DFT results

According to r2SCAN meta-GGA, the (11-22) surface of YPtAs (space group P-6m2) has a surface formation energy of 1.07 J/m^2. At the r2SCAN meta-GGA level, CrMoN2 (space group P6_3/mmc) shows a calculated density of 7.65 g cm⁻³, a formation energy with respect to competing phases of 93 meV per atom, a cohesive energy of 5.28 eV per atom and a N(EF) of 0.28 per eV per atom. At the r²SCAN+rVV10 level, Mg4ZnS5 (space group P2/m) shows a ΔHf of -1.50 eV per atom. At the r2SCAN meta-GGA level, FePd3Pb (space group I4/mmm) shows a calculated density of 11.40 g cm⁻³, a formation energy with respect to competing phases of 45 meV per atom, a cohesive energy of 4.15 eV per atom and a N(EF) of 0.50 per eV per atom.